First-principles data

Within r²SCAN, NaAg₂BiTe₄ [I-42m, no. 121] (remark: doubtful: it includes the strain energy of another functional's geometry) is found to have an E_form of -0.20 eV/atom.